Simulation summary

compound & symmetry & system & theory & remark & result \\
\hline
In2V2O7 & Cm & neutral O vacancy, site 4b at 0.23 0.33 0.21, O-rich & r²SCAN+U & - & defect formation enthalpy ΔH$_{f}$ 4.6 eV \\
CsAs2Se3 & Pnma & Br on Se's site, site 4c at 0.09 0.25 0.59 & HSE06 & - & transition level ε(1+/0) measured from the VBM 1.29 eV; transition level ε(1+/0) measured down from the CBM 0.79 eV; transition level ε(0/1-) measured from the VBM 1.36 eV; transition level ε(0/1-) measured down from the CBM 0.72 eV \\
SmBS3 & Pna21 & (010) surface, ending in S over S, from the bulk band edges & r²SCAN & 4f levels left out & electron affinity 3.8 eV \\
Cu$_{2}$CdSiSeS$_{3}$(001) surface & Cm & terminated by half a layer of Cu, with 2 S beneath and, on the other side, terminated by half a layer of Cu, with SeS beneath & r²SCAN & - & average surface energy 0.36 J m-2; average isotropic surface stress (positive = tensile) 0.0 N/m \\
CdNi4Nd (3 1 1) & F-43m & outermost layer Ni, subsurface Nd & r²SCAN & - & workfunction 3.5 eV \\
lithium tetrachlorogallate (LiGaCl$_{4}$) & P2$_{1}$/c & (100) surface plane, Cl-terminated, with Li beneath, from the bulk band edges & r²SCAN & - & electron affinity 3.0 eV \\
C$_{20}$H$_{10}$BF$_{2}$N$_{3}$S$_{4}$ & P$\bar{1}$ & missing H atom (VH), 2i site at (0.34, 0.01, 0.49) & r²SCAN+rVV10 with HSE06 band edges & - & zero-phonon line energy E$_{ZPL}$ for capture of a hole by the defect with charge -1 1.67 eV; relaxation energy for hole capture in charge state -1 0.55 eV; average phonon energy for hole capture in charge state -1 113 meV; lower bound on the electron–phonon coupling strength (Huang–Rhys S) for hole capture at defect charge -1 4.9; classical barrier ΔE$_{b}$ for non-radiative hole capture in the -1 charge state 0.56 eV; vertical emission energy for radiative hole capture by the -1 state 1.11 eV \\
monoclinic hafnia & P2$_{1}$/c & pair made of an In-for-Hf substitution and a Li interstitial (In$_{Hf}$–Li$_{i}$) & HSE06 & - & metastable transition level ε(0/1-) measured from the VBM 5.64 eV; metastable transition level ε(0/1-) measured down from the CBM 0.05 eV \\
C$_{18}$H$_{10}$Cl$_{8}$CuF$_{4}$N$_{2}$S$_{2}$(10$\bar{1}$) surface & P$\bar{1}$ & H-terminated, with Cl beneath, from the bulk band edges & HSE06 & - & electron affinity 3.2 eV \\
aluminum nitride (AlN) & - & Hf interstitial migration, q=+4 & r²SCAN & In r2SCAN a form with the displaced host atom further from the guest, or the host further rearranged, lies up to 0.6 eV below the lowest compact form & (0 0 1) in-plane migration barrier 1.80 eV; 3D migration energy E$_{m}$ (upper bound) 2.32 eV \\
InAlN$_{2}$ & Pna2$_{1}$ & missing In atom (VIn), host decomposition products as atomic reservoirs & r²SCAN with HSE06 band edges & - & formation energy for E$_{F}$ in the middle of the band gap 6.09 eV \\
alpha-calcium silicon nitride(001) surface & - & N-terminated, with CaSi, N, N, CaSi, N, N and CaSi beneath, from the bulk band edges & r²SCAN & - & VBM depth below vacuum 4.6 eV \\
Y3Cu4Ge4 & Immm & (121) surface, ending in Cu over Ge & r²SCAN & - & workfunction 3.9 eV \\
Ni$_{7}$ZnAs$_{2}$ & I4/mmm & Ni interstitial migration, path: the easiest that leads in all three directions & r²SCAN on a learned potential's paths & - & migration energy for three-dimensional diffusion 3.63 eV \\
Cu$_{2}$HgSiS$_{4}$ & Pmn2$_{1}$ & Ni-for-Cu substitution (NiCu), in the growth regime where the defect forms most readily & r²SCAN with HSE06 band edges & - & formation energy for E$_{F}$ in the middle of the band gap 0.61 eV \\
paraguanajuatite (bismuth(III) selenide) & - & Tm-for-Bi substitution (TmBi), in the growth regime where the defect forms most readily & r²SCAN+rVV10 with HSE06 band edges & - & formation energy for E$_{F}$ in the middle of the band gap 0.10 eV \\
Al$_{4}$TiO$_{8}$ & C2/m & Gd-for-Ti substitution (GdTi) & HSE06 & further charges may be stable; 4f levels left out & transition level ε(0/1-) measured from the VBM 1.01 eV; transition level ε(0/1-) measured down from the CBM 3.17 eV \\
BiSb$_{2}$Te$_{3}$ & P$\bar{3}$m1 & neutral missing Te atom (VTe), under Te-rich growth conditions, lattice site 2d (1/3, 2/3, 0.06) & r²SCAN+rVV10 & - & unrelaxed E$_{form}$ 1.78 eV; change in net magnetic moment 0.0 μB \\
Y$_{7}$In$_{3}$N$_{2}$(110) surface & Cmmm & terminated by half a layer of Y, with YN, Y and In beneath & r²SCAN & - & workfunction 2.8 eV \\
4H-silicon carbide & - & H interstitial (H$_{i}$) & r²SCAN with HSE06 band edges & - & transition level ε(1+/1-) measured from the VBM 1.82 eV; transition level ε(1+/1-) measured down from the CBM 1.32 eV \\
ScInTe3 & Cmc21 & Pm on In's site, in the growth that favours it most & r²SCAN+rVV10 with HSE06 band edges & - & E$_{f}$(q = 0, E$_{F}$ = E$_{VBM}$) 1.09 eV \\
Ti$_{2}$Ge$_{3}$Si & Pmma & Ge–Si exchange defect, charge: 0 & r²SCAN & - & formation energy of a pair of neighbouring anti-site defects -0.08 eV \\
C$_{8}$H$_{7}$CoN$_{3}$O$_{2}$S$_{2}$ & P$\bar{1}$ & - & r²SCAN+rVV10 & - & magnetic moment 0.0 μ_B/atom \\
BaRh2(P2O7)2 & P-1 & (01-1) surface, ending in O (out of RhO) over Rh (out of RhO) and O, from the bulk band edges & r²SCAN & - & electron affinity 4.3 eV \\
lutetium pyrosilicate (Lu$_{2}$Si$_{2}$O$_{7}$) & P2$_{1}$/c & (010) surface plane, O-terminated, with O and Lu beneath & r²SCAN & - & position of filled surface states above the valence band edge 0.61 eV; lowest empty surface level below the bottom of the conduction band 0.21 eV; isotropic surface stress f (tensile positive) 1.6 N/m \\
AgMgGaF$_{6}$ & P$\bar{3}$1c & - & r²SCAN with HSE06 band edges & only lower bounds & n-type doping limit (E$_{CBM}$ − E$_{F}$) 1.99 eV \\
Cd3SeS2 & Fdd2 & self-trapped hole & r²SCAN+rVV10 & no self-trapped carrier was found & polaron self-trapping energy 0.00 eV \\
sodium monophosphide (NaP) & P2$_{1}$2$_{1}$2$_{1}$ & C-for-P substitution (CP), 4a (0.11, 0.56, 0.53) & r²SCAN with HSE06 band edges & - & FWHM at room temperature of the luminescence from hole capture by a centre of charge -1 0.33 eV \\
BaCu2O2 & I41/amd & La on Ba's site & r²SCAN with HSE06 band edges & further charges may be stable & transition level ε(1+/0) measured down from the CBM 0.02 eV \\
CuSiF$_{6}$·4H$_{2}$O(111) surface & P2$_{1}$/c & F-terminated, with 2 H beneath, from the bulk band edges & r²SCAN+rVV10 & - & electron affinity 5.0 eV \\
SrCa(CO$_{3}$)$_{2}$ & Pmc2$_{1}$ & H interstitial (H$_{i}$) & DD-RSH-CAM & - & transition level ε(1+/1-) measured from the VBM 5.40 eV; transition level ε(1+/1-) measured down from the CBM 4.04 eV \\
Ag2CdSnSe4 & I-42m & (102) surface, ending in Ag2CdSnSe4 over Ag2CdSnSe4, from the bulk band edges & r²SCAN+rVV10 & - & electron affinity 5.5 eV \\